amorphous SiO2 surface with 1.4 free OH/nm², etch step (*O)3SiF + H2O(g) → (*O)2SiF(OH) + *OH (H2O breaking the Si-O back bond), at the Si that starts bonded to F at 1.58, O at 1.62, O at 1.64 and O at 1.66 Å, whose 1.66 Å bond breaks, 1.45 nm² cell by r2SCAN+rVV10 (remark: one patch of a glass that a learned potential made; one site of one small amorphous model; the surface is metastable, as it has a lower form) => Si-O distance at the transition state (a bond that the reaction forms) 1.76 Å, O-H distance at the transition state (a bond that the reaction forms) 1.45 Å, O-H distance at the transition state (a bond that the reaction breaks) 1.06 Å, Si-O distance at the transition state (a bond that the reaction breaks) 2.04 Å, lower bound on the transition state's imaginary frequency 594 cm-1
Si(110), with one H on each top Si atom, etch step (*Si)(*SiH)2Si(OH) + H2O(g) → (*SiH)2Si(OH)2 + *SiH (H2O breaking the Si-Si back bond), 1.25 nm² cell by r2SCAN+rVV10 => Si-O distance at the transition state (a bond that the reaction forms) 1.83 Å, Si-H distance at the transition state (a bond that the reaction forms) 2.27 Å, O-H distance at the transition state (a bond that the reaction breaks) 1.00 Å, Si-Si distance at the transition state (a bond that the reaction breaks) 3.21 Å